compound  space group  method  energy of formation [eV per atom]
KCdPuBr6 (potassium cadmium plutonium bromide)  P-31c  r2SCAN+rVV10  -1.6
Li2S2O6·2H2O  Pnma  r2SCAN+rVV10  -1.5